Computed values

Mg3TiRh4 [R-3m] by r2SCAN → plasma frequency 5.20 eV, Fermi-surface rms average of vF 6.11 ×10⁵ m/s, resistivity–mean free path product (ρλ) 11.5 ×10⁻¹⁶ Ω m², lowest plasma frequency ωp 4.94 eV, maximum plasma frequency 5.33 eV, best-axis ρλ 11.0 ×10⁻¹⁶ Ω m²
germanium ditelluride (GeTe2) [#72] by r²SCAN+rVV10 → plasma frequency 1.04 eV, Fermi-surface rms average of vF 3.39 ×10⁵ m/s, resistivity–mean free path product (ρλ) 178 ×10⁻¹⁶ Ω m², lowest plasma frequency ωp 0.97 eV, maximum plasma frequency 1.11 eV, best-axis ρλ 169 ×10⁻¹⁶ Ω m²
LaPt [#62] by r2SCAN → plasma frequency 3.58 eV, Fermi-surface rms average of vF 4.71 ×10⁵ m/s, resistivity–mean free path product (ρλ) 18.8 ×10⁻¹⁶ Ω m², lowest plasma frequency ωp 2.99 eV, maximum plasma frequency 4.03 eV, best-axis ρλ 14.5 ×10⁻¹⁶ Ω m²
FeRh6Cu [#123] by r2SCAN → plasma frequency 6.14 eV, Fermi-surface rms average of vF 4.44 ×10⁵ m/s, resistivity–mean free path product (ρλ) 6.44 ×10⁻¹⁶ Ω m², lowest plasma frequency ωp 5.94 eV, maximum plasma frequency 6.24 eV, best-axis ρλ 6.25 ×10⁻¹⁶ Ω m²
TaCr2 [P63/mmc] by r2SCAN → plasma frequency 3.18 eV, Fermi-surface rms average of vF 2.62 ×10⁵ m/s, resistivity–mean free path product (ρλ) 13.6 ×10⁻¹⁶ Ω m², lowest plasma frequency ωp 3.08 eV, maximum plasma frequency 3.35 eV, best-axis ρλ 11.0 ×10⁻¹⁶ Ω m²
Y2BiSb [#141] by r²SCAN+rVV10 → plasma frequency 2.08 eV, Fermi-surface rms average of vF 6.68 ×10⁵ m/s, resistivity–mean free path product (ρλ) 78.3 ×10⁻¹⁶ Ω m², lowest plasma frequency ωp 2.03 eV, maximum plasma frequency 2.18 eV, best-axis ρλ 71.9 ×10⁻¹⁶ Ω m²
La5As4Te [#71] by r²SCAN+rVV10 → plasma frequency 2.79 eV, Fermi-surface rms average of vF 6.30 ×10⁵ m/s, resistivity–mean free path product (ρλ) 40.7 ×10⁻¹⁶ Ω m², lowest plasma frequency ωp 2.45 eV, maximum plasma frequency 3.07 eV, best-axis ρλ 33.9 ×10⁻¹⁶ Ω m²
RhZnSn [#129] by r2SCAN → plasma frequency 5.84 eV, Fermi-surface rms average of vF 7.35 ×10⁵ m/s, resistivity–mean free path product (ρλ) 11.0 ×10⁻¹⁶ Ω m², lowest plasma frequency ωp 5.49 eV, maximum plasma frequency 6.02 eV, best-axis ρλ 10.4 ×10⁻¹⁶ Ω m²
La2AuSb4 [#115] by r²SCAN+rVV10 → plasma frequency 4.60 eV, Fermi-surface rms average of vF 7.61 ×10⁵ m/s, resistivity–mean free path product (ρλ) 19.5 ×10⁻¹⁶ Ω m², lowest plasma frequency ωp 1.80 eV, maximum plasma frequency 5.49 eV, best-axis ρλ 13.9 ×10⁻¹⁶ Ω m²
Sc6C3Se2 [C2/m] by r2SCAN → plasma frequency 2.15 eV, Fermi-surface rms average of vF 2.84 ×10⁵ m/s, resistivity–mean free path product (ρλ) 33.8 ×10⁻¹⁶ Ω m², lowest plasma frequency ωp 1.67 eV, maximum plasma frequency 2.46 eV, best-axis ρλ 27.0 ×10⁻¹⁶ Ω m²
Ti6TaBi [#38] by r2SCAN → plasma frequency 1.46 eV, Fermi-surface rms average of vF 1.36 ×10⁵ m/s, resistivity–mean free path product (ρλ) 34.5 ×10⁻¹⁶ Ω m², lowest plasma frequency ωp 1.15 eV, maximum plasma frequency 1.91 eV, best-axis ρλ 22.3 ×10⁻¹⁶ Ω m²
La3Co2Cu [#14] by r2SCAN → plasma frequency 1.46 eV, Fermi-surface rms average of vF 1.77 ×10⁵ m/s, resistivity–mean free path product (ρλ) 44.4 ×10⁻¹⁶ Ω m², lowest plasma frequency ωp 1.27 eV, maximum plasma frequency 1.59 eV, best-axis ρλ 39.8 ×10⁻¹⁶ Ω m²
ScNi12 [#139] by r2SCAN → plasma frequency 4.04 eV, Fermi-surface rms average of vF 2.20 ×10⁵ m/s, resistivity–mean free path product (ρλ) 9.96 ×10⁻¹⁶ Ω m², lowest plasma frequency ωp 3.89 eV, maximum plasma frequency 4.32 eV, best-axis ρλ 8.61 ×10⁻¹⁶ Ω m²
CoRuS4 [#14] by r2SCAN → plasma frequency 0.84 eV, Fermi-surface rms average of vF 2.47 ×10⁵ m/s, resistivity–mean free path product (ρλ) 184 ×10⁻¹⁶ Ω m², lowest plasma frequency ωp 0.65 eV, maximum plasma frequency 0.93 eV, best-axis ρλ 151 ×10⁻¹⁶ Ω m²
Y8RhZn2 [#12] by r2SCAN → plasma frequency 1.98 eV, Fermi-surface rms average of vF 2.65 ×10⁵ m/s, resistivity–mean free path product (ρλ) 35.1 ×10⁻¹⁶ Ω m², lowest plasma frequency ωp 1.76 eV, maximum plasma frequency 2.25 eV, best-axis ρλ 28.4 ×10⁻¹⁶ Ω m²
Pt3Ag3Au [P63/m] by r2SCAN → plasma frequency 4.34 eV, Fermi-surface rms average of vF 5.42 ×10⁵ m/s, resistivity–mean free path product (ρλ) 15.3 ×10⁻¹⁶ Ω m², lowest plasma frequency ωp 3.93 eV, maximum plasma frequency 5.05 eV, best-axis ρλ 10.4 ×10⁻¹⁶ Ω m²
Mg7Sn [I4/mmm] by r2SCAN → plasma frequency 6.75 eV, Fermi-surface rms average of vF 10.1 ×10⁵ m/s, resistivity–mean free path product (ρλ) 11.4 ×10⁻¹⁶ Ω m², lowest plasma frequency ωp 6.38 eV, maximum plasma frequency 6.92 eV, best-axis ρλ 11.0 ×10⁻¹⁶ Ω m²
Na3Mn2TiSe6 [C2/m] by r2SCAN → plasma frequency 1.33 eV, Fermi-surface rms average of vF 2.21 ×10⁵ m/s, resistivity–mean free path product (ρλ) 65.5 ×10⁻¹⁶ Ω m², lowest plasma frequency ωp 0.65 eV, maximum plasma frequency 1.58 eV, best-axis ρλ 48.1 ×10⁻¹⁶ Ω m²
CaYAu2 [#123] by r2SCAN → plasma frequency 5.75 eV, Fermi-surface rms average of vF 6.68 ×10⁵ m/s, resistivity–mean free path product (ρλ) 10.7 ×10⁻¹⁶ Ω m², lowest plasma frequency ωp 5.66 eV, maximum plasma frequency 5.79 eV, best-axis ρλ 10.3 ×10⁻¹⁶ Ω m²
Sc3AlO [#194] by r2SCAN → plasma frequency 2.59 eV, Fermi-surface rms average of vF 2.77 ×10⁵ m/s, resistivity–mean free path product (ρλ) 21.9 ×10⁻¹⁶ Ω m², lowest plasma frequency ωp 2.47 eV, maximum plasma frequency 2.81 eV, best-axis ρλ 18.1 ×10⁻¹⁶ Ω m²
Y2SnP [#166] by r²SCAN+rVV10 → plasma frequency 3.68 eV, Fermi-surface rms average of vF 6.57 ×10⁵ m/s, resistivity–mean free path product (ρλ) 24.5 ×10⁻¹⁶ Ω m², lowest plasma frequency ωp 2.31 eV, maximum plasma frequency 4.19 eV, best-axis ρλ 19.7 ×10⁻¹⁶ Ω m²
Nb6ZnSn [#65] by r2SCAN → plasma frequency 3.77 eV, Fermi-surface rms average of vF 3.89 ×10⁵ m/s, resistivity–mean free path product (ρλ) 15.1 ×10⁻¹⁶ Ω m², lowest plasma frequency ωp 3.20 eV, maximum plasma frequency 4.49 eV, best-axis ρλ 10.9 ×10⁻¹⁶ Ω m²
ZrRhZn [#189] by r2SCAN → plasma frequency 3.14 eV, Fermi-surface rms average of vF 3.05 ×10⁵ m/s, resistivity–mean free path product (ρλ) 16.2 ×10⁻¹⁶ Ω m², lowest plasma frequency ωp 2.81 eV, maximum plasma frequency 3.71 eV, best-axis ρλ 12.6 ×10⁻¹⁶ Ω m²
Ca2Au3Sn [Fmmm] by r2SCAN → plasma frequency 4.56 eV, Fermi-surface rms average of vF 8.33 ×10⁵ m/s, resistivity–mean free path product (ρλ) 21.1 ×10⁻¹⁶ Ω m², lowest plasma frequency ωp 3.82 eV, maximum plasma frequency 5.46 eV, best-axis ρλ 14.1 ×10⁻¹⁶ Ω m²
LaNi2Ga2 [#139] by r2SCAN → plasma frequency 5.20 eV, Fermi-surface rms average of vF 4.85 ×10⁵ m/s, resistivity–mean free path product (ρλ) 9.28 ×10⁻¹⁶ Ω m², lowest plasma frequency ωp 3.54 eV, maximum plasma frequency 5.86 eV, best-axis ρλ 7.32 ×10⁻¹⁶ Ω m²
BaLaSi2 [#38] by r2SCAN → plasma frequency 2.07 eV, Fermi-surface rms average of vF 3.19 ×10⁵ m/s, resistivity–mean free path product (ρλ) 40.9 ×10⁻¹⁶ Ω m², lowest plasma frequency ωp 1.32 eV, maximum plasma frequency 2.86 eV, best-axis ρλ 23.0 ×10⁻¹⁶ Ω m²
ScZn11Al [C2/m] by r2SCAN → plasma frequency 5.54 eV, Fermi-surface rms average of vF 8.85 ×10⁵ m/s, resistivity–mean free path product (ρλ) 15.1 ×10⁻¹⁶ Ω m², lowest plasma frequency ωp 5.01 eV, maximum plasma frequency 6.39 eV, best-axis ρλ 11.6 ×10⁻¹⁶ Ω m²
Li2MnInS4 [#10] by r2SCAN → plasma frequency 1.90 eV, Fermi-surface rms average of vF 3.32 ×10⁵ m/s, resistivity–mean free path product (ρλ) 47.2 ×10⁻¹⁶ Ω m², lowest plasma frequency ωp 1.44 eV, maximum plasma frequency 2.18 eV, best-axis ρλ 37.0 ×10⁻¹⁶ Ω m²
6H-perovskite Ba3ZrIr2O9 by r2SCAN → plasma frequency 0.27 eV, Fermi-surface rms average of vF 1.07 ×10⁵ m/s, resistivity–mean free path product (ρλ) 764 ×10⁻¹⁶ Ω m², lowest plasma frequency ωp 0.26 eV, maximum plasma frequency 0.30 eV, best-axis ρλ 718 ×10⁻¹⁶ Ω m²
Pd5IrTe12 [#12] by r²SCAN+rVV10 → plasma frequency 2.81 eV, Fermi-surface rms average of vF 4.35 ×10⁵ m/s, resistivity–mean free path product (ρλ) 31.4 ×10⁻¹⁶ Ω m², lowest plasma frequency ωp 2.48 eV, maximum plasma frequency 3.09 eV, best-axis ρλ 28.0 ×10⁻¹⁶ Ω m²
BaMnC [#129] by r²SCAN+rVV10 → plasma frequency 2.26 eV, Fermi-surface rms average of vF 3.69 ×10⁵ m/s, resistivity–mean free path product (ρλ) 37.6 ×10⁻¹⁶ Ω m², lowest plasma frequency ωp 0.79 eV, maximum plasma frequency 2.71 eV, best-axis ρλ 26.4 ×10⁻¹⁶ Ω m²
MgPt6Zn5 [#71] by r2SCAN → plasma frequency 6.94 eV, Fermi-surface rms average of vF 11.1 ×10⁵ m/s, resistivity–mean free path product (ρλ) 11.7 ×10⁻¹⁶ Ω m², lowest plasma frequency ωp 6.14 eV, maximum plasma frequency 8.25 eV, best-axis ρλ 8.61 ×10⁻¹⁶ Ω m²